- Ca3LuSb3 in Cc, 121Sb Mössbauer spectrum: r2SCAN+rVV10 mean isomer shift against InSb 1.52 mm/s
- Sc$_{5}$Sb$_{4}$Te in Immm, no. 71, Mössbauer signal from 121Sb nuclei: r2SCAN+rVV10 mean isomer shift against InSb 1.43 mm/s